{"formula": "NbGa", "sg": "I41/amd", "case": "(001) surface, 14.8 Å film", "xc": "r2SCAN+D3(BJ)-ATM", "work function [eV]": 4.02}
{"formula": "Re₂SeTe₃", "sg": "P1̄", "xc": "BEEF-vdW", "theoretical E_gap [eV]": 0.45}
{"formula": "NpNi₂Si₂", "sg": "I4/mmm", "case": "Al_Si, 1 in 16", "xc": "GGA-PBEsol", "density of states N(E) averaged over approximately E_F ± 0.4 eV [states/eV per atom]": 1.703, "degree of spin polarisation around E_F [%]": -0.34, "total magnetic moment per cell [Bohr magnetons]": 0.679, "max. atomic spin moment m_s [Bohr magnetons]": 3.261}
{"formula": "InAlS₃", "sg": "Cmc2₁", "case": "sheet, 2 layers", "xc": "r2SCAN+rVV10", "E_vac − E_CBM [eV]": 4.52}